Q: What does DFT (r2SCAN) give for Lu3NiRh2 (P4/mmm)?
A: The number of electrons in occupied 4d states per Rh atom is 8.4 and the DOS-weighted average of E − EF over occupied Rh 4d states is -2.72 eV.

Task: estimate the DFT (r2SCAN) result for Ti6MoIr5 (Cmmm).
Answer: Mo-site Vzz 5.89 ×10²¹ V/m², asymmetry parameter η of the Mo EFG tensor 0.10, magnitude of the Mo quadrupole coupling constant 3.13 MHz and highest Mo NQR frequency 0.937 MHz

Task: estimate the hybrid DFT (HSE06) result for Br6CdPb2 (P-3, no. 147).
Answer: theoretical minimum direct band gap 3.98 eV, theoretical band gap including spin-orbit coupling 3.44 eV and theoretical direct gap Eg,dir with spin-orbit coupling included 3.46 eV

Task: estimate the DFT (r2SCAN) result for AlNi5Si (P4/mmm, no. 123).
Answer: free-carrier plasma energy without interband screening 3.98 eV, lowest unscreened intraband plasma energy over electric-field directions 3.76 eV, energy of the lowest-lying plasmon 17.85 eV, LSPR quality factor −ε′/ε″ (λ = 633 nm) 0.59, total solar absorptance of an opaque surface 36 % and visible light transmittance of a 10 nm film 25 %

Q: What does DFT (r2SCAN) give for OPb2Se (Pnma, no. 62)?
A: The formation energy from the elements is -0.84 eV atom⁻¹.

Q: What does DFT (r2SCAN) give for Am3NaO14Sb2Ti2 (C2/m, no. 12)?
A: The effective density of states at the valence band edge at 300 K is 1.4e+20 cm⁻³, the ΔE to next VB (same spin) is 0.00 eV and the E_VBM − E_VBM(opposite spin) is 2.63 eV.

Q: What does DFT (r2SCAN) give for Ca4AgAl (P4/mmm)?
A: The bare plasma frequency ωpl is 4.22 eV, the root-mean-square Fermi velocity is 5.10 ×10⁵ m/s, the figure of merit ρ0λ is 16.0 ×10⁻¹⁶ Ω m², the lowest free-carrier plasma energy is 4.14 eV, the maximum Drude plasma frequency is 4.38 eV and the resistivity–mean free path product along the best axis is 15.5 ×10⁻¹⁶ Ω m².

Q: What does r²SCAN+U give for Cl6CuNiTl2 (I4/mmm, no. 139)?
A: The theoretical energy band gap is 1.11 eV.